{"compound": "gaseous SiH2I2", "system": "name: diiodosilane", "method": "binary-encounter-Bethe (BEB) theory on G0W0 levels//ωB97X-D3(BJ)", "remark": "not checked against measurements", "electron-impact ionization rate coefficient (Maxwellian electrons, kT = 2 eV) [m³/s]": 7e-16, "electron-impact ionization rate coefficient (Maxwellian electrons, kT = 3 eV) [m³/s]": 5.2e-15, "electron-impact ionization rate coefficient (Maxwellian electrons, kT = 5 eV) [m³/s]": 3e-14, "electron-impact ionization rate coefficient (Maxwellian electrons, kT = 10 eV) [m³/s]": 1.3e-13}
{"compound": "bare rutile SnO₂(110) after adsorption of 4.7 H per nm²", "system": "reaction H(g) → H(surface), 1.29 nm² cell", "method": "HSE06//r2SCAN+rVV10", "remark": "not checked against measurements; a rebuilt layer, which a real surface needn't reach; electrons probably enter the slab's conduction band, so it's sensitive to the cell and method; its electronic state is in doubt; sensitive to the slab's thickness", "mean reaction energy (from zero up to this coverage) [eV]": -3.09}
{"compound": "Dy2 O3", "space_group": "No. 206", "system": "vanadium-for-Dy substitution, on the 24d site with 6 O neighbours at a mean 2.28 Å", "method": "r2SCAN with HSE06 band edges", "remark": "this method missed its lab check on levels", "zero phonon line (hole capture at charge 0) [eV]": 2.94, "relaxation energy (hole capture at charge 0) [eV]": 1.11, "mean phonon energy (hole capture at charge 0) [meV]": 59, "lower bound on the Huang Rhys factor (hole capture at charge 0)": 18.9, "classical barrier to nonradiative capture (hole capture at charge 0) [eV]": 0.75, "emission width at 300 K (hole capture at charge 0) [eV]": 0.67}
{"compound": "NiI₂ surface species on a NiAl(100) slab with aluminum termination", "method": "optB88-vdW//rev-vdW-DF2", "remark": "the same calculation in rev-vdW-DF2 missed its lab check on binding energies", "harmonic free energy of adsorption at 10 Pa (200 °C) [eV]": -4.10, "harmonic free energy of adsorption at 10 Pa (300 °C) [eV]": -3.83, "harmonic free energy of adsorption at 10 Pa (400 °C) [eV]": -3.56}
{"compound": "pristine Ta(110)", "system": "surface Ta atom (bonded to 10 Ta, and to F and S of the adsorbate; level with the adsorbate-free surface's top heavy atom; one of 2 alike) beside reacted SF6 (split into FS (on Ta) and 5 × F (on Ta)), coverage 0.81 per nm²", "method": "RPBE ΔSCF on r2SCAN+rVV10 geometries", "remark": "its lab check passed, but had no case like this; other products may be lower", "core-level Ta 4f7/2 binding energy (from the Fermi level, calibrated to one measured line) [eV]": 22.21, "core-level Ta 4f7/2 binding-energy shift (relative to the substrate's own line) [eV]": 0.64}
{"compound": "fluorinated monoclinic HfO2(-111), with 18.3 F per nm²", "system": "Si atom (bonded to 4 O) of intact adsorbed Si(OEt)4, coverage 0.76 per nm²", "method": "r2SCAN+rVV10", "remark": "the surface is metastable, as it has a lower form; a bond of the surface opens", "shortest bond length Si-O [Å]": 1.59, "longest bond length Si-O [Å]": 1.67, "height above the adsorbate-free surface's top heavy atom [Å]": 2.9}
{"compound": "gas-phase dissociation Ti(CH2Ph)Cl3⁺ → TiCl3 + CH2Ph⁺", "method": "ωB97M-V//ωB97X-D3(BJ)", "remark": "not checked against measurements", "dissociation energy at 0 K [eV]": 0.67}
{"compound": "As1 Ta1", "space_group": "No. 109", "system": "suspended (001)-oriented film, 0.59 nm in thickness,, 4 atomic layers, unlike faces with the top one Ta-terminated, with 8.4 F atoms/nm² adsorbed in an ordered layer on the top face, 300 K, current along the less conductive in-plane <100> axis, by projection on atomic spheres", "method": "DFT-r2SCAN", "share of the ballistic conductance (on the adsorbed F) [%]": 4.3, "share of the ballistic conductance (layer 1 from the top, Ta) [%]": 44.0, "share of the ballistic conductance (layer 2 from the top, As) [%]": 4.6, "share of the ballistic conductance (layer 3 from the top, Ta) [%]": 36.0, "share of the ballistic conductance (layer 4 from the top, As) [%]": 11.1}
{"compound": "SiH₂Cl₂* → SiH₂Cl* + Cl* on F-precovered, Si-terminated NbSi₂(101̄2) (16.3 F/nm²)", "system": "1.53 nm² cell", "method": "harmonic transition-state theory on optB88-vdW//rev-vdW-DF2", "remark": "the same calculation in rev-vdW-DF2 missed its lab check on clean surfaces' barriers; the layer has a lower arrangement that the search missed; the barrier may be far too high, as the path may not begin at the reactant's lowest pose; the surface itself rearranges; counts from the reactant's rearranged layer; the top may be too high, as its layer is in a higher form than the reactant's; may include a further rebuilding of the surface", "log10 of the reaction probability per collision from the gas (300 °C, if the layer doesn't block it)": -47.4}
{"compound": "amorphous 3:2:1 indium-gallium-zinc oxide", "system": "Ga atom (bonded to 5 O; 3.32 Å from the defect) at an O vacancy (charge +2; the missing O was bonded to 1 In, 1 Ga and 1 Zn; nearest metals Ga at 2.1 Å, Zn at 2.1 Å, In at 2.2 Å, Ga at 3.1 Å and Ga at 3.3 Å)", "method": "DFT-r2SCAN", "remark": "such values missed their lab check; a learned potential made the glass", "quadrupole coupling C_Q of ⁷¹Ga [MHz]": -23.0, "field-gradient asymmetry η": 0.30}
{"compound": "w-AlN", "system": "Sb-for-N substitution (Sb_N), net spin 1 μB at charge +1 and 0 μB at charge 0", "method": "DFT-r2SCAN", "mass-weighted displacement ΔQ between the charge states (+1/0) [amu^½ Å]": 1.51, "largest displacement of an atom between the charge states (+1/0) [Å]": 0.19}
{"compound": "cubic SiC (3C, F-43m) with 3.12% of the carbon atoms replaced by selenium (1.5×10²¹ cm⁻³)", "system": "periodic array of neutral dopants, at the undoped r2SCAN lattice, no spin-orbit coupling", "method": "DFT-r2SCAN", "remark": "not checked against measurements", "number of free electrons per dopant": 2}